First-principles data

crystal, space group, method, result
Au9BaBi2, "R-3m, #166", r2SCAN, perceptual lightness L* 79; a* value -2; b* 3; CIELAB chroma 4
B2CoMo2, "Immm, #71", r2SCAN, bare conduction-electron plasma energy E_p 4.25 eV; lowest bare plasma energy over all polarisations 3.65 eV; solar absorptance of an opaque sample 41 %; T_lum (film thickness 10 nm) 18 %; hyperbolic spectral bandwidth Δ(ħω) 0.00 eV; mean imaginary part of the interband dielectric function from 800 to 2500 nm 43